C-type Y₂O₃, complex formed by fluorine incorporated on the oxygen sublattice and zirconium incorporated on the yttrium sublattice (F_O–Zr_Y), charge -1, spin 1/2, on the Y site with 6 O at a mean 2.28 Å, about C1 symmetry, nucleus: O with 4 Y at 2.23 to 2.28 Å, 4.06 Å from the atom with the most spin by r2SCAN on HSE06 geometries -> quadrupole coupling eQVzz/h of ¹⁷O -0.88 MHz, net spin on the atom (in its Voronoi cell) 0.060 electrons
Hf1 O4 Si1 [I4₁/amd], germanium incorporated on the hafnium sublattice (Ge_Hf), charge +1, spin 1/2, about C1 symmetry, nucleus: O with 1 Si at 1.57 Å and 1 Hf at 2.08 Å, 2.56 Å from the atom with the most spin by r2SCAN on HSE06 geometries (remark: the sign means little, as η is near 1) -> quadrupole coupling eQVzz/h of ¹⁷O -2.70 MHz
rutile TiO₂, palladium incorporated on the titanium sublattice (Pd_Ti), charge +2, spin 1, about Cs symmetry, nucleus: O with 1 Pd at 1.95 Å and 2 Ti at 1.95 to 1.97 Å, 2.97 Å from the atom with the most spin, mean of 2 alike by r2SCAN on HSE06 geometries (remark: a lower, rearranged state exists) -> quadrupole coupling eQVzz/h of ¹⁷O -6.54 MHz, net spin on the atom (in its Voronoi cell) 0.033 electrons
HfZrO4 [Pc], Ta on Hf's site next to interstitial H, polar orthorhombic phase, Hf and Zr in alternate (001) planes, charge +1, spin 1/2, about C1 symmetry, nucleus: O with 1 Ta at 2.08 Å, 2 Zr at 2.13 to 2.26 Å and 1 Hf at 2.30 Å, 2.08 Å from the atom with the most spin by r2SCAN on HSE06 geometries (remark: this charge is never the stable one) -> quadrupole coupling eQVzz/h of ¹⁷O -1.58 MHz, net spin on the atom (in its Voronoi cell) 0.020 electrons
m-ZrO₂, complex formed by carbon incorporated on the oxygen sublattice and strontium incorporated on the zirconium sublattice (C_O–Sr_Zr), charge +1, spin 1/2, on the O site with 3 Zr at a mean 2.09 Å, about C1 symmetry, nucleus: O with 4 Zr at 2.09 to 2.35 Å, 2.58 Å from the atom with the most spin by r2SCAN on HSE06 geometries (remark: this charge is never the stable one) -> quadrupole coupling eQVzz/h of ¹⁷O -1.20 MHz, net spin on the atom (in its Voronoi cell) 0.019 electrons
alpha-Al2O3 [R-3c], Si on Al's site next to Zr on Al's site, charge -1, spin 1/2, about C1 symmetry, nucleus: O with 2 Al at 1.73 to 1.74 Å and 1 Zr at 2.10 Å, 2.1 Å from the atom with the most spin by r2SCAN on HSE06 geometries (remark: this charge is never the stable one) -> quadrupole coupling eQVzz/h of ¹⁷O -2.58 MHz, net spin on the atom (in its Voronoi cell) 0.056 electrons
alpha-quartz SiO₂, complex formed by sulfur incorporated on the oxygen sublattice and the oxygen self-interstitial (S_O–Oᵢ), charge -1, spin 1/2, about C1 symmetry, nucleus: O with 2 Si at 1.60 to 1.64 Å, 3.03 Å from the atom with the most spin by r2SCAN on HSE06 geometries (remark: this charge is never the stable one) -> quadrupole coupling eQVzz/h of ¹⁷O -5.55 MHz, net spin on the atom (in its Voronoi cell) 0.010 electrons
B1 MgO, complex formed by scandium incorporated on the magnesium sublattice and the magnesium vacancy (Sc_Mg–V_Mg), charge +2, spin 3/2, about C2v symmetry, nucleus: O with 6 Mg at 2.08 to 2.14 Å, 2.93 Å from the atom with the most spin, mean of 4 alike by r2SCAN on HSE06 geometries -> quadrupole coupling eQVzz/h of ¹⁷O -0.82 MHz, net spin on the atom (in its Voronoi cell) 0.042 electrons
rutile GeO₂, complex formed by silicon incorporated on the germanium sublattice and the germanium vacancy (Si_Ge–V_Ge), charge -2, spin 1, about C1 symmetry, nucleus: O with 3 Ge at 1.86 to 1.93 Å, 2.56 Å from the atom with the most spin by r2SCAN on HSE06 geometries -> quadrupole coupling eQVzz/h of ¹⁷O 7.27 MHz, net spin on the atom (in its Voronoi cell) 0.029 electrons
monoclinic HfO2 [P21/c], C on O's site next to Sc on Hf's site, charge +2, spin 1/2, on the O site with 3 Hf at a mean 2.08 Å, about C1 symmetry, nucleus: O with 1 C at 1.37 Å, 1 Hf at 2.17 Å and 1 Sc at 2.24 Å, 1.37 Å from the atom with the most spin by r2SCAN on HSE06 geometries -> quadrupole coupling eQVzz/h of ¹⁷O -7.48 MHz, net spin on the atom (in its Voronoi cell) 0.120 electrons
rutile SnO2 [P42/mnm], Ni on Sn's site, charge -2, spin 1, about D2h symmetry, nucleus: O with 3 Sn at 2.04 to 2.09 Å, 4.69 Å from the atom with the most spin, mean of 2 alike by r2SCAN on HSE06 geometries -> quadrupole coupling eQVzz/h of ¹⁷O 6.15 MHz, net spin on the atom (in its Voronoi cell) 0.005 electrons
bixbyite In2O3 [Ia-3], Mo on In's site, charge +1, spin 1, on the In site with 6 O at a mean 2.19 Å, about C2 symmetry, nucleus: O with 1 Mo at 2.01 Å and 3 In at 2.24 to 2.30 Å, 2.01 Å from the atom with the most spin, mean of 2 alike by r2SCAN on HSE06 geometries (remark: the sign means little, as η is near 1) -> quadrupole coupling eQVzz/h of ¹⁷O 2.72 MHz
zircon (ZrSiO₄), complex formed by interstitial hydrogen and interstitial hydrogen (Hᵢ–Hᵢ), charge +1, spin 1/2, about C1 symmetry, nucleus: O with 1 Si at 1.61 Å and 2 Zr at 2.17 to 2.20 Å, 2.17 Å from the atom with the most spin by DD-PBE0 on HSE06 geometries (remark: this charge is never the stable one; the sign means little, as η is near 1) -> quadrupole coupling eQVzz/h of ¹⁷O 2.73 MHz
tetragonal SrTiO₃ [I4/mcm], ruthenium incorporated on the titanium sublattice (Ru_Ti), charge +2, spin 1, about C1 symmetry, nucleus: O with 1 Ru at 1.86 Å, 1 Ti at 2.16 Å and 2 Sr at 2.70 to 2.74 Å, 1.86 Å from the atom with the most spin, mean of 2 alike by r2SCAN on HSE06 geometries (remark: some of the distortion may be the host's own) -> quadrupole coupling eQVzz/h of ¹⁷O 3.01 MHz, net spin on the atom (in its Voronoi cell) 0.099 electrons
β-Ga₂O₃, vanadium incorporated on the gallium sublattice, charge +1, spin 1/2, on the Ga site with 6 O at a mean 2.00 Å, about Cs symmetry, nucleus: O with 2 Ga at 1.87 to 2.01 Å and 1 V at 1.88 Å, 1.88 Å from the atom with the most spin, mean of 2 alike by r2SCAN on HSE06 geometries -> quadrupole coupling eQVzz/h of ¹⁷O 2.72 MHz, net spin on the atom (in its Voronoi cell) 0.003 electrons